DFT results

[r2SCAN+rVV10] Bi (0001) on LaScO3 (100): separation between the metal and substrate slabs = 2.59 Å
[r2SCAN+rVV10] Rh(111) on Ta3N5(011) (pseudobrookite structure): separation between the metal and substrate slabs = 1.31 Å
[r2SCAN+rVV10] NiAl(110) on TiO2(110) (rutile structure): separation between the metal and substrate slabs = 1.47 Å
[r2SCAN+rVV10] AgMg (110) on polar orthorhombic hafnia-structured ZrO2 (110): separation between the metal and substrate slabs = 2.19 Å
[r2SCAN+rVV10] Rh(111) on Sn-ended CaSnO3(010) (orthorhombic perovskite structure): separation between the metal and substrate slabs = 1.84 Å
[r2SCAN+rVV10] CuAu(101) on Si3N4(10−10) (β-silicon nitride structure): separation between the metal and substrate slabs = 1.95 Å
[r2SCAN+rVV10] Ag (001) on Sb2O3 (100): separation between the metal and substrate slabs = 2.56 Å
[r2SCAN+rVV10] Pt(111) on VSi2(11−21) (C40 structure): separation between the metal and substrate slabs = 1.87 Å
[r2SCAN+rVV10] Cu (001) on PdCoO2 (01−11): separation between the metal and substrate slabs = 1.33 Å
[r2SCAN+rVV10] Cu3Au(111) on SiC(10−10) (4H structure): separation between the metal and substrate slabs = 1.69 Å
[r2SCAN+rVV10] Ag(111) on LaAlO3(10−10) (rhombohedral perovskite structure): separation between the metal and substrate slabs = 2.09 Å
[r2SCAN+rVV10] Sn (100) on tetragonal zirconia-structured HfO2 (001): separation between the metal and substrate slabs = 2.58 Å
[r2SCAN+rVV10] TiAl (101) on Si-terminated RuSi (111): separation between the metal and substrate slabs = 1.94 Å
[r2SCAN+rVV10] Ni (111) on C54-structured TiSi2 (111): separation between the metal and substrate slabs = 1.49 Å
[r2SCAN+rVV10] Mo(110) on SnO(001) (litharge structure): separation between the metal and substrate slabs = 2.40 Å
[r2SCAN+rVV10] Ir (001) on WO3 (−101): separation between the metal and substrate slabs = 1.57 Å
[r2SCAN+rVV10] In(101) on ScN(001) (rock salt structure): separation between the metal and substrate slabs = 2.52 Å
[r2SCAN+rVV10] Pt (001) on tungsten carbide-structured TaN (10−10): separation between the metal and substrate slabs = 1.95 Å
[r2SCAN+rVV10] Ag (001) on AlN (11−20): separation between the metal and substrate slabs = 2.28 Å
[r2SCAN+rVV10] Ta (110) on Pt-terminated PtCoO2 (0001): separation between the metal and substrate slabs = 2.18 Å
[r2SCAN+rVV10] TiN(001) on Sr-ended SrZrO3(101) (orthorhombic perovskite structure): separation between the metal and substrate slabs = 2.29 Å
[r2SCAN+rVV10] Au (001) on ZnAl2O4 (001): separation between the metal and substrate slabs = 2.60 Å
[r2SCAN+rVV10] Co (0001) on corundum-structured In2O3 (01−12): separation between the metal and substrate slabs = 1.43 Å
[r2SCAN+rVV10] Ir (001) on MgTiO3 (10−14): separation between the metal and substrate slabs = 1.57 Å
[r2SCAN+rVV10] Pd (001) on BaF2 (111): separation between the metal and substrate slabs = 2.29 Å
[r2SCAN+rVV10] Ag (111) on β-gallia-structured Al2O3 (100): separation between the metal and substrate slabs = 2.89 Å
[r2SCAN+rVV10] Sn (100) on Zr-terminated CaZrO3 (010): separation between the metal and substrate slabs = 2.34 Å
[r2SCAN+rVV10] Cr (110) on NaCl (001): separation between the metal and substrate slabs = 2.15 Å
[r2SCAN+rVV10] Ir (111) on ZrSiO4 (101): separation between the metal and substrate slabs = 2.28 Å
[r2SCAN+rVV10] Pt (111) on Ca-terminated CaZrO3 (010): separation between the metal and substrate slabs = 2.33 Å
[r2SCAN+rVV10] Cu3Au (111) on corundum-structured Al2O3 (11−20): separation between the metal and substrate slabs = 1.96 Å
[r2SCAN+rVV10] Re (0001) on KBr (110): separation between the metal and substrate slabs = 2.71 Å